[PET-OMat-S (machine-learned potential)] Ti-W-Ag-Cu compound TiWAgCu2 (space group I4mm, tetragonal), (1 1 0) surface, d_slab = 5.7 Å: surface energy = 1.8 J/m2
[PBE] InGa3P4 (space group R3m), neutral Ga vacancy (site 3 of 3), 32-atom cell: net spin moment of the cell = 0.999 μB, largest spin moment on one atom = 0.196 μB